Relaxed structures from a DFT study of the gas-phase oxidative addition Ir(C2H4)(acac) + SiH2Cl2 → Ir(SiH2Cl)(C2H4)(acac)Cl; acac: acetylacetonate

They can include metastable forms and fragments. Learned potentials proposed many of the starting structures.

A free molecule (7 C, 2 Cl, 13 H, 1 Ir, 2 O and 1 Si atoms, singlet), relaxed in ωB97X-D3(BJ):
26
pbc="F F F"
Ir 1.378 -0.023 0.148
C 2.572 0.727 1.733
H 2.075 0.416 2.66
H 3.607 0.399 1.602
C 2.087 1.828 1.02
H 2.766 2.378 0.364
H 1.215 2.382 1.378
C -2.532 0.367 1.881
H -2.223 0.287 2.934
H -3.482 -0.161 1.728
H -2.673 1.436 1.657
C -1.435 -0.157 0.993
O -0.272 0.284 1.279
C -1.743 -1.047 -0.05
H -2.789 -1.328 -0.166
C -0.825 -1.639 -0.927
C -1.296 -2.637 -1.949
H -1.071 -2.245 -2.953
H -2.37 -2.847 -1.868
H -0.723 -3.57 -1.83
O 0.439 -1.418 -0.961
Cl 3.306 -0.425 -1.077
Si 1.225 1.406 -1.624
H 0.923 0.647 -2.854
H 2.317 2.373 -1.831
Cl -0.475 2.566 -1.285
